formula; case; theory; remark; result
pristine TiN(100); "SiH2I2 adsorbed on a full inhibitor layer of butanethiol (bound by BuSH → C4H9S* + ½ H2; 5.6 per nm²), less one molecule per cell,, supercell area of 1.78 nm²"; r²SCAN+rVV10; the reference layer relaxed to a lower form; "shortest I–H distance between the molecule and an inhibitor (I in the molecule, H in the inhibitor) 3.03 Å; z(Si, precursor) − z(top heavy atom, undisturbed layer) 2.0 Å; adsorbate net charge from Bader analysis 0.04 e"
nitrogen substituting for oxygen in amorphous InGaZnO₄ generated with a cooling rate of 270 K/ps; first shell of the O site before the defect is introduced: Zn at 1.93 Å, In at 2.06 and 2.13 Å; HISS; "a learned potential made the glass; not checked against measurements, and a related check on crystals missed; a single hole may be bound too weakly; one site in one model; includes a lasting rearrangement of the glass"; U_eff 1.43 eV
gas-phase dissociative electron attachment e⁻ + InH(OtBu) → InH⁻ + OtBu; -; r²SCAN-D4//ωB97X-D3(BJ); not checked against measurements; thermodynamic energy threshold E_thr at 0 K 1.55 eV
amorphous SiO₂ with 4.1 OH per 100 Å² of surface; "reaction O-[C3H9Si]* + HfCp(NMe2)3 → O-Hf(C5H5)(NMe2)2* + [C3H9Si]NMe2 (HfCp(NMe2)3 = (cyclopentadienyl)tris(dimethylamido)hafnium) at a full inhibitor layer of (dimethylamino)trimethylsilane (bound by SiMe3(NMe2) + H* → SiC3H9* + C2H7N; 2.8 per nm²), supercell area of 1.45 nm²"; optB88-vdW//r²SCAN+rVV10; "not checked against measurements; one patch of a glass that a learned potential made; the slab has a lower form"; "adsorbed-product state energy with respect to the isolated reactants -0.45 eV; reaction energy including product desorption, relative to the separated reactants -0.25 eV"
the gas-phase reaction GaEt3 + H2O → GaEt2(OH) + C2H6; -; ωB97M(2)//PBE0-D3(BJ); not checked against measurements; reaction enthalpy at 298 K -92.5 kJ mol⁻¹
pristine RuAl(110); "surface Al atom (bonded to 6 Ru and 2 Al, and to O of the adsorbate; 0.1 Å above the adsorbate-free surface's top heavy atom) beside intact adsorbed CF3COOH, adsorption density 1.00 nm⁻²"; PBEsol ΔSCF on r²SCAN+rVV10 geometries; its lab check passed, but had no case like this; Al 2p3/2 BE shift from the substrate signal 0.65 eV
clean Ru(0001) surface; C atom (bonded to 2 O and C) of intact adsorbed EtCOOH, adsorption density 0.99 nm⁻²; r²SCAN+rVV10; -; "C-O bond length (min) 1.24 Å; C-O bond length (max) 1.31 Å; d(C–C) 1.49 Å; vertical position with respect to the top non-H surface atom prior to adsorption 3.1 Å"
CH₃OH + Cl → CH₃O + HCl reaction with all species adsorbed on Ni(111); -; rev-vdW-DF2; -; "breaking O-H bond distance at the TS 1.92 Å; hydrogen-chlorine distance in the activated complex (bond being formed) 1.32 Å; imaginary frequency of the transition state (magnitude, rigid slab) 130 cm⁻¹; net charge on the adsorbate at the saddle point (Bader partitioning) -0.54 e; zero-point energy contribution to the forward activation barrier -0.14 eV"